Computed values

Compound	System	Method	Product-state bond length of the newly formed Si–Si bond [Å]	Interatomic distance of the newly created Si-Cl bond in the reaction product [Å]
Cl-passivated Si(001)-(2×1) with rebonded SB step edges	reaction SiCl2(g) + Cl* → SiCl3* (insertion in a surface bond) at a surface Si atom that is rebonded to a step, 4.73 nm² cell	r2SCAN+rVV10	2.34	2.03